Cd4SSeTe2 [I-42m] by DFT-r2SCAN => theoretical widest band gap in the vicinity of the Fermi level 0.935 eV, theoretical E_LUMO − E_HOMO 0.935 eV
PbZnSe2 [P63mc] by DD-r²SCANH => theoretical widest band gap in the vicinity of the Fermi level 1.308 eV, theoretical E_LUMO − E_HOMO 1.308 eV
Ag2CdSiSSe3 [Cm], Cu substituting for Cd, 1 in 4 by DFT-HSE06 => theoretical widest band gap in the vicinity of the Fermi level 1.178 eV, theoretical E_LUMO − E_HOMO 0.000 eV, net μ_spin per cell 1 μB, highest spin magnetic moment among all atomic sites 0.300 μB
ZnTa2SO5 [Amm2], short dopant–dopant distance by DFT-HSE06 => theoretical widest band gap in the vicinity of the Fermi level 2.299 eV, theoretical E_LUMO − E_HOMO 2.299 eV, defect pairing energy (negative when pairing is favourable) -0.873 eV